When TlCl (CsCl structure, Pm-3m) is measured, the smallest direct gap is 3.41 eV (4.2 K, X6+ to X6-). With HSE06@PBE, we obtain for TlCl (Cmcm) a calculated smallest direct gap of 2.948 eV.
With HSE06, we obtain for Ni3Cu2Pt (C2/m, No. 12) (remark: doubtful) a volume of 13 Å³ per atom.
Calculations on V3C2N (Immm) (+0.5% biaxial strain in the (001) plane) with HSE06 yield a calculated band gap of 0.0 eV.
With r²SCAN, we obtain for V3ZnC2 (P63/mmc, No. 194) a density of 6.152 g/cm³, a mean distance to the nearest neighbour of 2.118 Å, a lattice constant a of 2.930 Å, a lattice constant c of 17.59 Å and a mean distance from the Zn site to its 12 nearest neighbours of 2.831 Å.